Calculated properties

transition-state theory on optB88-vdW//r2SCAN+rVV10 gives (cyclopentadienyl)tris(dimethylamido)hafnium adsorbed on a full inhibitor layer of 1,3-dimethylimidazol-2-ylidene (bound by IMe + H* → C5H9N2*; 0.8 per nm²) on a-HfO2 slab with 6.7 surface OH per nm² (1.19 nm² supercell, gas pressure 10 Pa) (remark: not checked against measurements; it binds more strongly between the inhibitors; one patch of a glass that a learned potential made; with estimated vibrations) a log₁₀ of the equilibrium fractional surface coverage of the undissociated molecule at 250 °C, reactions excluded of -6.4.
transition-state theory on r2SCAN+rVV10 predicts that bis(ethylcyclopentadienyl)ruthenium adsorbed on a full inhibitor layer of butanoic acid (bound by nPrCOOH → C4H7O2* + ½ H2; 5.6 per nm²) on bare TiN(100) surface (1.78 nm² supercell, gas pressure 10 Pa) (remark: not checked against measurements; with estimated vibrations) has a log₁₀ of the equilibrium fractional surface coverage of the undissociated molecule at 250 °C, reactions excluded of -9.2.